With HSE, we obtain for a (11$\bar{1}$)-oriented surface of Cs$_{4}$Re$_{6}$(CN)$_{4}$S$_{9}$ (P$\bar{1}$) (2 N (out of CsN$_{2}$S$_{2}$) termination above Cs (out of Cs$_{2}$S$_{2}$), 2 C, CsS$_{2}$ (out of Cs$_{2}$S$_{2}$), 2 S, 2 Re, CsS$_{2}$ (out of CsN$_{2}$S$_{2}$) and CsN$_{2}$S$_{2}$, from the bulk band edges) an electron affinity of 3.15 eV. Calculations on the (100) surface of InMoO4 (Cmmm) (ending in O over InMoO2, from the bulk band edges) with HSE yield an electron affinity of 5.09 eV.